{"compound": "aqueous-phase scission of the gallium–nitrogen bond in GaCl2(H2O)-NHGa(OH)2(H2O) (a molecular model for GaN) by the HF2⁻ ion", "system": "3 further explicit waters, etchant at 1 mol/L, a path on which the metal first binds the new group", "method": "LC-ωPBE-D3(BJ)/SMD//B3LYP-D4", "remark": "this method missed its lab check; the change with temperature is unreliable; the metal has fewer neighbors than in many solids, so may react far more easily than its film; the metal may hold too few waters; ωB97M-V's barriers on metals are below measured ones; forms with a further bridge, which can be much lower, were left out", "log10 of the Eyring rate constant per bond (s⁻¹) at 80 °C and 1 M etchant": 4.2}
{"compound": "oxidation of the Si–H bond in the silicon cluster model Si(SiH3)2(OH)–H by ClO⁻ in aqueous solution", "system": "3 further explicit waters, etchant at 1 mol/L, multistep oxidation", "method": "r2SCAN-D4/SMD//B3LYP-D4", "remark": "this method missed its lab check; the change with temperature is unreliable; only the oxidant's O transfer was searched, and its Cl transfer may be much faster", "log10 of the Eyring rate constant per bond (s⁻¹) at 80 °C and 1 M etchant": 6.5}
{"compound": "Si–Si bond rupture in aqueous medium with OH⁻ as the etching species (silicon represented by the cluster SiH(SiH3)2–SiH3)", "system": "2 further explicit waters, etchant at 1 mol/L, associative path", "method": "LC-ωPBE-D3(BJ)/SMD//B3LYP-D4", "remark": "this method missed its lab check; the change with temperature is unreliable", "log10 of the Eyring rate constant per bond (s⁻¹) at 80 °C and 1 M etchant": 1.9}
{"compound": "aqueous oxidation of the Si-P bond of SiH2(OH)-PH2 (a cluster model of phosphorus-doped silicon) by H2O2 with HCl", "system": "3 further explicit waters, etchant at 1 mol/L, its parts already together, multistep oxidation", "method": "DLPNO-CCSD(T)/CBS//B3LYP-D4 plus ωB97M-V/SMD solvation", "remark": "this method missed its lab check; the change with temperature is unreliable", "lg(k/s⁻¹) per bond from Eyring theory at 80 °C and c(preassociated etchant) = 1 mol/L": -1.4}
{"compound": "aqueous cleavage of the Si-Si bond of SiHF-Si on an edge of a ten-atom silicon cage capped with H, as on a (100) face (a cluster model of silicon), by water (helped by H3PO4)", "system": "3 further explicit waters, etchant at 1 mol/L, associative path", "method": "PBE0-D3(BJ)/SMD//B3LYP-D4", "remark": "this method missed its lab check; the change with temperature is unreliable", "log10 of the Eyring rate constant per bond (s⁻¹) at 80 °C and 1 M etchant": -1.5, "log10 of the Eyring rate constant per bond (s⁻¹) at 160 °C and 1 M etchant": -0.9}
{"compound": "the aqueous cleavage of the Si-N bond of Si(NHSiH3)(OH)2-NHSiH3 (a cluster model of silicon nitride) by HF2⁻ with NH4⁺", "system": "3 further explicit waters, etchant at 1 mol/L, its parts already together, associative path", "method": "ωB97M-V/C-PCM//B3LYP-D4", "remark": "this method missed its lab check; the change with temperature is unreliable; ωB97M-V's Si-N barriers are far below those from measured etch rates", "lg(k/s⁻¹) per bond from Eyring theory at 80 °C and c(preassociated etchant) = 1 mol/L": 2.6}
{"compound": "aqueous Si–N bond breaking in Si(OH)2F–NHSiH3 (model cluster for silicon nitride) by the HO2⁻ ion without breaking its O–O bond", "system": "3 further explicit waters, etchant at 1 mol/L, associative path", "method": "r2SCAN-D4/SMD//B3LYP-D4", "remark": "this method missed its lab check; the change with temperature is unreliable; ωB97M-V's Si-N barriers are far below those from measured etch rates", "log10 of the Eyring rate constant per bond (s⁻¹) at 80 °C and 1 M etchant": 7.8}
{"compound": "Si–Si bond cleavage by water in the Si cluster model SiH(SiH3)2-SiH3 in the aqueous phase", "system": "1 further explicit water, in pure water, direct path with no adduct", "method": "ωB97M-V/C-PCM//B3LYP-D4", "remark": "this method missed its lab check; the change with temperature is unreliable; a structure keeps a stray imaginary mode", "per-bond log10 TST rate (rate in s⁻¹) in water alone at T = 80 °C": -12.8, "per-bond log10 TST rate (rate in s⁻¹) in water alone at T = 160 °C": -9.3}
{"compound": "the aqueous cleavage of the Si-O bond of Si(C6H5)(OH)2-OSiH3 (a cluster model of a low-k film or a silane's monolayer) by F⁻", "system": "3 further explicit waters, etchant at 1 mol/L, associative path", "method": "r2SCAN-D4/SMD//B3LYP-D4", "remark": "this method missed its lab check; the change with temperature is unreliable", "log10 of the Eyring rate constant per bond (s⁻¹) at 80 °C and 1 M etchant": 3.5}